Simulation summary

At the r²SCAN level, Nb₄GaB [Cmcm, no. 63] shows an E_f of -0.4 eV/atom.
At the LDA level, Zr₂NiGe₂ [C2/m, no. 12] shows a theoretical electronic band gap of 0.0 eV.
At the r²SCAN+U level, CuV₅O₁₂ [C2, no. 5] shows a bulk modulus B0 of 72 GPa.
According to r²SCAN, Mn₃Fe [Immm, no. 71] has an E_f of 0.0 eV/atom.